First-principles data

We ran PET-MAD-S 1.6+D3(BJ) (machine-learned potential) on ordered Ga0.5Al0.5P0.5Sb0.5 in #115 and found that its bulk modulus B0 is 65 GPa.